r2SCAN run on HfFe3 [P63/mmc] finished: bulk modulus = 159 GPa
r²SCAN+rVV10 run on Ni3Te2 [P2_1/m] finished: bulk modulus = 88 GPa
r²SCAN+rVV10 run on Tl5Mg7 [Cmmm] finished: magnetic moment = 0.00 μ_B/atom
r2SCAN run on NiBaTeO6 [P312] finished: formation energy = -1.64 eV/atom